DFT results

- lanthanum lutetium oxide (P3m1, no. 156): PET-OMat-S (machine-learned potential) volume 15 Å³/atom